Computed values

1. ordered Ta0.5Nb0.5P [Imm2, #44]: LDA lattice constant a 3.293 Å, lattice constant b 3.307 Å, lattice constant c 11.26 Å, density 9.094 g/cm³, mean distance to the nearest neighbour 2.506 Å